| Compound | Symmetry | System | Method | Remark | Result |
|---|---|---|---|---|---|
| Al4PAs2Sb | R3m | (11-20) surface, 4.1 Å film | PBEsol | - | calculated band gap 1.8 eV |
| ordered W$_{0.5}$Mo$_{0.5}$SSe | - | ultrathin sheet | HSE06 | doubtful | ionization potential 6.3 eV |
| CuZnO$_2$ | P-4m2 | Al-for-Zn substitution (Al$_\text{Zn}$), 1 in 8 | PBE | - | substitution energy -4.3 eV |
| α-LiAlO$_2$ | - | (11-20) slab, 7.1 Å film | HSE06@PBE | - | calculated smallest direct gap 4.897 eV |
| ZnSiPAs | R3m | (11-20) slab, 5.8 Å film | PBE | - | ionization potential 5.0 eV |
| Zn3SSeTe(11-20) surface | P3m1 | 6.1 Å thick | PBE | - | electron affinity 3.7 eV |
| PdNiSi | P-62m | Ge-for-Si substitution (Ge$_\text{Si}$) (next to 3 Ni and 6 Pd), 11.1% Ge | r²SCAN | - | lattice constant a 6.098 Å; lattice constant c 3.512 Å; mean distance from the doped site to its 9 nearest neighbours 2.527 Å; change in volume per atom 0.858 % |
| HfSeTe | P2/m | sheet, 1 layer | PET-OMAD-S+D3(BJ) (machine-learned potential) | - | formation energy -0.9 eV/atom |
| hexagonal CsMgCl$_3$ | - | (11-20) slab, 7.5 Å film | PBE | - | electron affinity 2.0 eV |
| SrCu2S2 | I4/mmm | neutral H interstitial, 45-atom cell | PBEsol | - | largest shift of a host atom 0.252 Å |
| VO$_2$ | - | (100)-oriented slab, about 9 Å thick, with Se for the outermost O | AM05 | - | magnetic moment 0.3 μB/atom |
| TiSi | Cmmm | (010) slab, 8.1 Å film | PBE | - | density of states within about 0.2 eV of the Fermi level 0.805 states/eV per atom |
| ordered In$_{0.5}$Ga$_{0.5}$Se | P-3m1 | ultrathin sheet, 3 layers | PET-OMat-S+D3(BJ) (machine-learned potential) | - | cleavage energy 0.3 J/m2 |
| TiGeSi | Fdd2 | (010) slab, 4.3 Å film | LDA | - | work function 4.4 eV |
| Ni$_2$AuInBi | P3m1 | (11-20) slab, 6.5 Å film | PBEsol | - | surface energy 1.0 J/m2 |
| BiSbSe$_3$ | R3m | ultrathin sheet, 1 layer | HSE06 | doubtful | ionization potential 6.0 eV |
| CdTa2O6 | C2/m | - | PBE0 | - | calculated band gap 6.1 eV |
| FeGa2S4 | P-3m1 | sheet, 2 layers | LDA | - | work function 4.6 eV |
| YLuCl6 | P-6 | neutral Y interstitial, 24-atom cell, from the pure elements | r²SCAN | - | formation energy 2.0 eV |
| CrZrN$_2$ | P4/mmm | (110) slab, 4.4 Å film | PBEsol | - | density of states within about 0.2 eV of the Fermi level 0.464 states/eV per atom; spin polarisation near the Fermi level 15.32 %; largest spin moment on one atom 1.943 μB |
| LiZnSb | Cmc21 | neutral Sb vacancy, 24-atom cell | LDA | - | mean outward shift of the defect site's first shell of neighbours -0.149 Å; largest shift of a host atom 0.530 Å |
| zincospiroffite (Zn$_2$Te$_3$O$_8$) | - | (001) slab, 5.8 Å film | SCAN | doubtful: it includes the strain energy of another functional's geometry | surface energy 0.4 J/m2 |
| SnGe$_4$Si | P3m1 | (11-20) slab, 4.1 Å film, hydrogen-capped | PBEsol | - | calculated band gap 1.8 eV |
| fcc Ru | - | (001) slab, 13.2 Å film | PBEsol | - | density of states within about 0.2 eV of the Fermi level 1.332 states/eV per atom |
| CaZn$_2$Sb$_2$ | P-3m1 | Ag-for-Ca substitution (Ag$_\text{Ca}$), 1 in 6 | r²SCAN | doubtful: it includes the strain energy of another functional's geometry | substitution energy 3.3 eV |
| Zn$_6$S$_5$Se | P3m1 | P-for-S substitution (P$_\text{S}$) (site 5 of 5), 1 in 20 | r²SCAN | doubtful: the moment doesn't fit the electron count, so bands are partly filled on this k-mesh | net spin moment of the cell 0.563 μB; largest spin moment on one atom 0.170 μB |
| Ga2AlAs2Sb | Imm2 | (100) surface, 4.2 Å film | PBE | - | surface energy 0.4 J/m2 |
| SrCaZrTiO6 | I-4 | - | HSE06 | - | calculated band gap 4.3 eV |
| Janus SnSSe | - | ultrathin sheet, 1 layer | r2SCAN+D3(BJ) | doubtful | ionization potential 6.3 eV |
| NbP | I4$_1$md | (110) slab, 4.7 Å film | HSE06 | - | work function 4.6 eV |
| ordered InGa$_{0.5}$Al$_{0.5}$S$_3$ | R3 | neutral In vacancy (V$_\text{In}$) (site 2 of 2), 30-atom cell, from the pure elements | PBE | doubtful: it includes the strain energy of another functional's geometry | formation energy 4.4 eV |
| NaBiS$_2$ | R-3m | (11-20) slab, 4.0 Å film | LDA | - | ionization potential 4.9 eV |